| Compound | Symmetry | Method | ΔE relative to the P42/mnm configuration [meV per atom] |
|---|---|---|---|
| copper(II) tantalate | P-421m | SevenNet-l3i5 (machine-learned potential) | 0.593 |